DFT results

With r2SCAN meta-GGA, we obtain for GaN (space group P6_3mc) doped with 6.1×10²⁰ cm⁻³ of Te replacing 1.39% of the N atoms (periodic array of neutral dopants, at the undoped r2SCAN lattice, no spin-orbit coupling) (remark: not checked against measurements) a rigid-band Fermi level above the CBM of the pristine host at the same electron density of 0.968 eV and a DOS(E$_{F}$) of the pristine host under equivalent rigid-band electron doping of 1.3e+21 per eV per cm³.
Calculations on B2 RuGa with LAK (remark: not checked against measurements) yield a spin-summed Fermi surface area of 52.1 Å⁻², a ⟨v$_{F}$⟩ of 6.97 ×10⁵ m/s and a DOS at E$_{F}$ of 0.875 states/(eV atom).
With rev-vdW-DF2 on r2SCAN+rVV10 geometries, we obtain for one Pb atom on free-standing pristine monolayer 1H-WSe2 (remark: not checked against measurements; assumes that the spin changes freely) a through-sheet diffusion barrier from where the atom lands of 6.22 eV.
Calculations on Ti substituting for Hf near the a-HfO$_{2}$/a-SiO$_{2}$ interface (0.4 Å into the amorphous HfO2 from interface 2, at a site bonded to 7 O) with HSE06 hybrid DFT (remark: one site in one model) yield a total spin magnetic moment (q = -1) of 1 μB, a d(Ti–O), shortest bond of the Ti atom, q = -1 of 1.881 Å, an IAO charge of the Ti atom, charge state -1 of 1.44 e and a highest Hirshfeld atomic spin density, on Ti, q = -1 of 0.88 μB.
With r2SCAN+rVV10, we obtain for P21/c ZrO$_{2}$ with 6.25% of the cations replaced by Y, charge-balanced by O vacancies at 1.56% site concentration (clamped to the polar phase's (111) plane at +3% biaxial strain, in its own lowest orientation, one quasi-random Zr30Y2O63 cell) a mean Z* of Y of 3.95 e, a mean Z* of Zr of 5.28 e and a mean Z* of O of -2.64 e.
With optB88-vdW//rev-vdW-DF2, we obtain for anti-rutile Ti$_{2}$N (remark: not checked against measurements) a Gibbs energy of formation, harmonic approximation, 200 °C, N$_{2}$ pressure 1 bar, from solid Ti of -1.262 eV/atom, a Gibbs energy of formation, harmonic approximation, 300 °C, N$_{2}$ pressure 1 bar, from solid Ti of -1.226 eV/atom and a Gibbs energy of formation, harmonic approximation, 400 °C, N$_{2}$ pressure 1 bar, from solid Ti of -1.190 eV/atom.
With r2SCAN+rVV10, we obtain for the reaction Si-H* + Si(OEt)4 → Si-Si(OEt)3* + EtOH (ligand exchange on a hydrogen-ended surface) on H-terminated Si(100)-(2×1) with one H per dimer atom (1.18 nm² cell) a d(Si-Si) of the new bond, product of 2.36 Å.
Calculations on the aqueous conversion of [GaCl2(OH)(H2O)2] (trigonal bipyramidal, singlet) to [GaCl2(OH)(H2O)] (tetrahedral, singlet) (balanced by liquid water) with ωB97M-V/SMD//B3LYP-D4 with 12 explicit outer waters and a learned potential's vibrations (remark: not checked against measurements; unsure by about 10 kJ/mol) yield a ΔG⦵ at 25 °C of 11.0 kJ mol⁻¹.
Calculations on RhSi growth on the Si-terminated (011) surface of MnP-type RhSi (lattice parameters b < a < c) by thermal ALD with Rh(CH$_{2}$CHCH$_{2}$)(CO)$_{2}$ first and SiH$_{3}$CH$_{3}$ second (doses: 10 Pa for 2 s then 100 Pa for 10 s, with 5 s purges) with a mean-field microkinetic model on rev-vdW-DF2 (worse than guessing on published processes) (remark: this model missed its lab check; growth from the precursor alone may be false; the model has no sink for the precursor's carbon, so any that stays limits growth; unlimited, CVD-like growth from an endless supply of gas, with solid C favoured) yield a net growth per cycle (GPC) of Rh at 400 °C of 42 atoms/nm² and a net growth per cycle (GPC) of Si at 400 °C of 56 atoms/nm².
With r2SCAN+rVV10, we obtain for SiHCl3 adsorbed on methylated a-SiO$_{2}$ (SiOCH model) with 2.8 Si-CH$_{3}$ and 1.4 OH per nm² (1.45 nm² cell) (remark: one patch of a glass that a learned potential made; the slab may have a lower form) a Δμ per cell on adsorption (positive for positive end outward) of -0.04 e Å, a ZPE correction to the adsorption energy of 0.01 eV and a harmonic ΔS of adsorption at 250 °C and 1 bar of -150 J/(mol K).
Calculations on SiH3(NiPr2) adsorbed on bare Pt(111) (coverage 0.94 per nm², intact) with r2SCAN+rVV10 (remark: at best metastable, as a reacted form is lower in r2SCAN+rVV10) yield a net Bader charge of the adsorbate of 0.12 e and a change in work function on adsorption (ΔΦ) of -0.58 eV.
With LAK on r2SCAN geometries, we obtain for an In atom (bonded to 5 O; 3.67 Å from the defect) at an O vacancy (charge +2; the missing O was bonded to 1 In, 1 Ga and 1 Zn; nearest metals Zn at 2.3 Å, Ga at 2.7 Å, In at 3.0 Å, In at 3.1 Å and Ga at 3.4 Å) in amorphous In-Ga-Zn oxide (In:Ga:Zn = 2:1:2) (remark: such values missed their lab check, which had only other elements; a learned potential made the glass) a ¹¹⁵In quadrupolar coupling constant C_Q of 274 MHz.
With rev-vdW-DF2 with HSE06 band edges, we obtain for C on O's site in hexagonal La2O3 in P-3m1 (on the 1a site with 6 La + 6 O neighbours at a mean 2.94 Å, with the pure elements as reservoirs) (remark: not checked against measurements) a formation energy with the Fermi level at midgap of 8.27 eV and a stable charge state q at midgap E$_{F}$ of 2 e.
Calculations on the reaction Hf* + PMe3(g) → Hf(PMe3)* at a top Hf atom (originally bonded to already come out onto the surface, 6.3 Å from its site, and has 6 F) on HfO$_{2}$($\bar{1}$11) (monoclinic, fluorinated surface, 18.3 F/nm²) (in a rebuilt form of the surface, 1.31 nm² cell) with r2SCAN+rVV10 (remark: not checked against measurements; a state may be metastable; the surface has many rebuilt forms, and lower ones may exist; the surface is metastable, as it has a lower form) yield a reaction energy of the ligand uptake step of -1.79 eV.
Calculations on gaseous GeMe2I (name: iododimethylgermanium) with PBE0-D3(BJ)//ωB97X-D3(BJ) (remark: not checked against measurements; probably a little low, as the bonds to iodine come out too short) yield an E(neutral) − E(anion) with both at the neutral equilibrium geometry of 1.27 eV and a vertical detachment energy of the anion of 2.64 eV.
Calculations on the ionizing electron–SnF(OH)$_{3}$ collision in the gas phase that yields the SnF(OH)$_{2}$ cation, a neutral OH fragment and 2 free electrons with ωB97M-V//ωB97X-D3(BJ) (remark: not checked against measurements) yield a thermodynamic threshold (T = 0 K) of 12.38 eV.
Calculations on the gas-phase reaction PH2(iBu) → PH2 + iBu with a collision-limit estimate on PBE0-D3(BJ) (remark: not checked against measurements) yield a maximum possible log10 k∞ at 200 °C, k∞ in s⁻¹ of -12.4, a maximum possible log10 k∞ at 300 °C, k∞ in s⁻¹ of -6.9 and a maximum possible log10 k∞ at 400 °C, k∞ in s⁻¹ of -3.0.
With HSE06 on r2SCAN+rVV10 geometries, we obtain for w-Al$_{0.67}$Sc$_{0.33}$N:Y with Y at 8.33% of cation sites ((0001) film at -3% biaxial strain, one quasi-random Al28Sc16Y4N48 cell, lowest unconstrained path found for polarization reversal in 48 formula units) a computed band gap E$_{g}$ (at the transition state) of 4.20 eV.
With ωB97M-V, we obtain for the gas-phase reaction In(OiPr) → InH + Me2CO (remark: not checked against measurements; the saddle lies below the separated products) an enthalpy of activation at 298 K (one step) of 115.9 kJ mol⁻¹, a single-step Gibbs free energy barrier at 298 K and 1 bar of 121 kJ mol⁻¹, a single-step Gibbs free energy barrier at 500 K and 1 bar of 123 kJ mol⁻¹, a single-step Gibbs free energy barrier at 700 K and 1 bar of 125 kJ mol⁻¹ and a single-step entropy of activation, ΔS‡, at 298 K and 1 bar of -17 J/(mol K).
Calculations on the homogeneous gas reaction OsO$_{4}$ + BH$_{3}$ → OsH(O)$_{3}$(BH$_{2}$O) (addition route) with ωB97X-D3(BJ) yield a B···H distance for the cleaved bond in the product of 2.46 Å, a Mayer bond order (MBO) of the cleaved B–H bond in the product of 0.02, a new Os–H bond length in the product of 1.63 Å, a product Mayer bond order for the newly created Os–H bond of 0.87, a new B–O bond length in the product of 1.34 Å and a product Mayer bond order for the newly created B–O bond of 1.26.
With r2SCAN+rVV10, we obtain for a free-standing Hf$_{0.5}$Zr$_{0.5}$O$_{2}$ slab (parent phase: tetragonal P42/nmc, orientation: (001), cation layers: 6) (indexed on a 3.6 × 3.6 × 5.2 Å cell, Hf and Zr in alternate planes, at -3% biaxial strain, bare) (remark: not checked against measurements) an interlayer separation Δz between cation planes 1 and 2 (plane 1 at the surface, two-face average) of 2.684 Å, an interlayer separation Δz between cation planes 2 and 3 (plane 1 at the surface, two-face average) of 2.653 Å and an interlayer separation Δz between cation planes 3 and 4 (plane 1 at the surface, two-face average) of 2.645 Å.
With DD-PBE0 on HSE06 geometries, we obtain for the Vac$_{\mathrm{Al}}$–H$_{\mathrm{i}}$ pair in AlN (charge +1, spin 3/2, about Cs symmetry, nucleus: Al with 4 N at 1.87 to 1.90 Å, 1.9 Å from the atom with the most spin, mean of 2 alike) (remark: a state with opposed spins is lower; the ground state is unsure) an e²qQ/h of ²⁷Al of 5.09 MHz and a Voronoi spin population of the atom of 0.002 electrons.
Calculations on an In atom (neighbours O at 2.08, 2.11, 2.12, 2.13 and 2.19 Å; nearest metal Ga at 3.07 Å; 4.79 Å from the defect) at an O vacancy (charge +1; the missing O was bonded to 2 In and 1 Ga; nearest metals Ga at 1.6 Å, In at 2.0 Å, Zn at 3.2 Å, Zn at 3.3 Å and In at 3.3 Å) in amorphous indium gallium zinc oxide with an atomic ratio of In:Ga:Zn = 5:1:6 with HSE06 on r2SCAN geometries (remark: a learned potential made the glass; this form is never the stable one in HSE06) yield a N$_{s}$↑ − N$_{s}$↓ in the atom's PAW sphere of 0.001 electrons, a p-orbital spin population in the atom's PAW sphere of 0.001 electrons and a n$_{d}$↑ − n$_{d}$↓ in the atom's PAW sphere of 0.001 electrons.
Calculations on one H2O molecule in organosilicate glass (SiCOH) with one methyl group to three Si (modelled as Si30C10O55H30) (at one cell's lowest site, centred 2.73 Å from the nearest atom of the undisturbed glass, closest contact H to O 2.15 Å) with PBE0-D3(BJ) on r2SCAN+rVV10 geometries (remark: not checked against measurements; the glass is a bond-switching model) yield a solution energy (relative to the free gas, negative if bound) of -0.50 eV.
With r2SCAN+rVV10, we obtain for a 4-atom Ag cluster on Ru(0001) (lowest form found, unreacted with the surface) (remark: this method missed its lab check; the program warned about an electronic state) an energy per atom to break the cluster up completely into isolated adatoms on the surface of 0.14 eV, an energy cost of splitting off one atom as an isolated adatom of 0.22 eV, an energy per atom relative to the bulk metal of 0.02 eV, a binding energy per atom relative to free atoms (positive = bound) of 3.16 eV and an energy required to break up into separate 2- and 2-atom clusters on the surface of 0.34 eV.
Calculations on an In atom (with a share of the trapped electrons; neighbours O at 2.12, 2.13, 2.14 and 2.19 Å; nearest metal In at 3.02 Å; 1.69 Å from the defect) at an O vacancy (charge 0; the missing O was bonded to 4 In; nearest metals In at 1.7 Å, In at 1.9 Å, In at 2.1 Å, In at 2.6 Å and Zn at 3.2 Å) in amorphous indium gallium zinc oxide with an atomic ratio of In:Ga:Zn = 5:1:3 with HSE06 on r2SCAN geometries (remark: such values missed their lab check, which had only other elements; a learned potential made the glass; it may ionize in a larger cell) yield a ¹¹⁵In quadrupolar coupling constant C_Q of 126 MHz and an asymmetry η$_{Q}$ of the quadrupole coupling tensor of 0.14.
Calculations on gaseous MoCpH(CO)2 (name: dicarbonyl(cyclopentadienyl)hydridomolybdenum) with PBE0-D3(BJ)//ωB97X-D3(BJ) (remark: a ground state's spin is unsure) yield a singlet–triplet electronic energy gap (E$_{T}$ − E$_{S}$) of 0.19 eV.
Calculations on the gas-phase reaction Ag(OtBu) → Ag(OH) + Me2C=CH2 with ωB97M(2)//ωB97M-V (remark: not checked against measurements; the program warned about an electronic state) yield an enthalpy of activation at 298 K (one step) of 223.4 kJ mol⁻¹.
With ωB97M-V//r2SCAN+rVV10, we obtain for the reaction Zr(NMe2)4 → Zr(NMe2)3* + NMe2* (Zr(NMe2)4 = tetrakis(dimethylamido)zirconium) at a full inhibitor layer of acetic acid (bound by AcOH + OH* → C2H3O2* + H2O; 4.5 per nm²), less one molecule per cell, on hydroxylated monoclinic ZrO2(-111), with 4.5 bridging OH per nm² (1.33 nm² cell) (remark: not checked against measurements; from a constrained structure, not a true saddle) a ΔE$_{TS}$ (vs. separated reactants) of -0.56 eV, a ΔE‡ (from the adsorbed state) of 0.66 eV and a ΔE$_{TS}$ = E$_{TS}$(with inhibitor) − E$_{TS}$(without inhibitor), best site on each surface of 1.33 eV.
With RPBE + transition-state theory with r2SCAN vibrations, we obtain for Al$_{3}$Ni in Pnma (0.2 at.% excess Al) (remark: the same calculation in r2SCAN missed its lab check on diffusion in compounds; leaves out a mechanism that could be faster; a lower path may exist) an activation energy for net-transport (non-tracer) diffusion of Al along the c axis at 300 °C of 2.04 eV, a base-10 logarithm of the net-transport diffusion coefficient of aluminum along [001], as distinct from its tracer value, in cm²/s at 100 °C of -27.6, a base-10 logarithm of the net-transport diffusion coefficient of aluminum along [001], as distinct from its tracer value, in cm²/s at 300 °C of -18.0 and a base-10 logarithm of the net-transport diffusion coefficient of aluminum along [001], as distinct from its tracer value, in cm²/s at 400 °C of -15.3.
With DD-PBE0 on HSE06 geometries, we obtain for the C$_{\mathrm{B}}$ defect in h-BN in P6$_{3}$/mmc (at the measured lattice, charge 0, spin 1/2, about C3v symmetry, nucleus: N with 3 B at 1.44 to 1.45 Å, 2.89 Å from the atom with the most spin, mean of 3 alike) an isotropic ¹⁴N hfcc of 0.08 MHz, a ¹⁴N anisotropic hyperfine constant b (A∥ = a + 2b) of 0.67 MHz, a ¹⁴N NQCC of -0.19 MHz and a Voronoi spin population of the atom of 0.012 electrons.
With ωB97M-V//ωB97X-D3(BJ), we obtain for the gas-phase dissociation AsH2(OiPr)⁻ → AsH(OiPr)⁻ + H (remark: not checked against measurements; the ion is at best metastable) a dissociation energy D_0 of 1.55 eV.